DFT results

* orthorhombic CoNiPt2 (Pmmm), Pmmm ordering, 50% unlike pairs: EAM (force field) average volume per atom 12.8 Å³ per atom